DFT results

With GGA-PBEsol, we obtain for the Ru3GaAl2 (010) surface in No. 65 (slab thickness = 6.3 Å) a DOS within ~0.2 eV of E_F of 1.030 states/eV per atom.

Calculations on L12 YPd3 in Pm-3m with r2SCAN+SOC yield a calculated VBM–CBM gap of 0.00 eV. In the lab, YPd3 (Pm-3m) shows a band gap of 0 eV (a metal, no gap).

Calculations on Cs2MoO2S2 in No. 15 with GGA-PBEsol yield a calculated lowest direct band-gap energy E_dir of 2.410 eV.

With HSE, we obtain for a neutral Ca vacancy in Ca3Ni4Si4 in I-43m (33-atom cell) a DOS within ~0.4 eV of E_F of 0.411 states/eV per atom.

Calculations on AgCuIn2S4 in No. 121 with HSE (remark: doubtful: it includes the strain energy of another functional's geometry) yield a formation energy per atom of -0.58 eV/atom.

With GGA-PBEsol, we obtain for BaSi2 in No. 191 a formation energy per atom of -0.42 eV/atom. In the lab, BaSi2 (Pnma) shows a formation enthalpy of -36.6 kcal/mol, or -0.529 eV/atom (298 K).

Calculations on the Ti5Se4 (001) surface in No. 87 (slab thickness = 6.9 Å) with LDA yield a vacuum work function of 3.74 eV.

With SevenNet-l3i5 (machine-learned potential), we obtain for the (100) surface of Ag5Cu3 in C2/m (4.5 Å film) a specific surface energy of 1.01 J/m^2.

With r²SCAN, we obtain for Mn5Si3-type Y5Si3 a DOS within ~0.4 eV of E_F of 0.565 states/eV per atom.

Calculations on MoGaO3 in No. 15 with HISS (remark: not the ground state; doubtful) yield a directionally averaged hole effective mass (harmonic mean) of 5.201 m₀.

With vdW-DF3-opt2, we obtain for the (11-20) surface of Ta2NbWC2 in P3m1 (6.2 Å film) a DOS within ~0.2 eV of E_F of 0.797 states/eV per atom.

With HSE, we obtain for a (100) slab of InGa3 (~8 Å thick ({110} of the parent tetragonal lattice)) a calculated VBM–CBM gap of 0.00 eV.

With HSE, we obtain for the (001) surface of VPd in P4/nmm (11.9 Å film) a vacuum work function of 4.99 eV.

With HSE, we obtain for the AuSn (001) surface in No. 62 (slab thickness = 8.3 Å) (remark: doubtful: it includes the strain energy of another functional's geometry) a specific surface energy of 0.51 J/m^2.

With r2SCAN+D3(BJ), we obtain for HfZr3S8 in No. 10 (remark: doubtful) a CBM effective mass of 0.67 m₀.

Calculations on the HfRu2Ge (110) surface in No. 225 (slab thickness = 4.4 Å) with BLYP (remark: doubtful: it includes the strain energy of another functional's geometry) yield a specific surface energy of 1.32 J/m^2.

Calculations on neutral antisite Sc on the Ru sublattice (Sc_Ru) in ScNbRuRh in No. 216 (32-site supercell) with HSE yield a DOS within ~0.4 eV of E_F of 0.698 states/eV per atom.

With HSE, we obtain for the (100) surface of Mn2Fe5Al in I4/mmm (3.9 Å film) (remark: doubtful: it includes the strain energy of another functional's geometry) a specific surface energy of 1.45 J/m^2.

Calculations on a Sb substitutional on Mo (Sb_Mo) (3-fold site) in MoReS3Te in No. 6 (1-in-4 replacement) with rVV10 yield a substitution energy of 3.19 eV.

Calculations on the LuFe2Si2 (100) surface in No. 139 (slab thickness = 3.9 Å) with r²SCAN yield a DOS within ~0.2 eV of E_F of 0.514 states/eV per atom, a spin polarization near the Fermi level of -6.88 % and a largest atomic spin magnetic moment of 2.434 Bohr magnetons.

Calculations on YAgSe2 in No. 164 with HSE yield a calculated VBM–CBM gap of 1.97 eV.

Calculations on Lu2NbVO8 in No. 119 with WC yield a CBM effective mass of 1.28 m₀.

Calculations on a neutral Hf vacancy (V_Hf) (site 2 of 2) in YHf3N4 in No. 194 (48-site supercell) with HSE yield a DOS within ~0.4 eV of E_F of 0.206 states/eV per atom.

With PET-OMAD-S (machine-learned potential), we obtain for Zn4Hg4SeSTe6 in Cm a volume of 29.3 Å3/atom.

With MS0, we obtain for Sr2AgGa in No. 38 a DOS within ~0.2 eV of E_F of 0.778 states/eV per atom and an average band velocity magnitude at E_F of 4.274 10⁵ m/s.

Calculations on an isolated sheet of TiSnPt2Se8 in No. 8 (1-layer) with r²SCAN yield an ionization energy of 5.58 eV.

Calculations on a neutral Pd vacancy (site 1 of 5) in Pd14AuBi in P4/mmm (32-atom cell) with TASK yield a DOS within ~0.4 eV of E_F of 1.180 states/eV per atom.

With GGA-PBEsol, we obtain for neutral antisite Y on the Sc sublattice (Y_Sc) in YScCu in No. 107 (27-atom simulation cell, with respect to the elemental phases) a ΔE_f of 0.09 eV.

With GGA-PBEsol, we obtain for the ScAgSe2 (10-10) surface in No. 164 (slab thickness = 10.0 Å) a specific surface energy of 0.60 J/m^2.

Calculations on a (100) slab of K2CaBr4 (around 12 Å in thickness, indices relative to the ordered structure's axes) with HISS+SOC yield an ionization energy of 7.19 eV.

Calculations on CaLa3Pt8 in No. 8 with rMS-RPBEl yield a DOS within ~0.4 eV of E_F of 0.529 states/eV per atom.

Calculations on Hf2TiC2 in No. 12 with BEEF-vdW yield a DOS within ~0.2 eV of E_F of 0.382 states/eV per atom.